Simulation summary

At the HSE06 hybrid DFT level, a tantalum dopant on a hafnium site (Ta_Hf) in polar orthorhombic HfO2 [Pca2_1, orthorhombic] (M_tot = 1 μ_B at q = -4, M_tot = 0 μ_B at q = -5) (remark: an unsure charge correction; such barriers missed their lab check, and real ones can be far lower) shows an electron capture barrier E_b (classical, CCD, initial charge state q = -4) of 0.05 eV and a Marcus barrier height for electron trapping at the defect with charge -4 of 0.05 eV.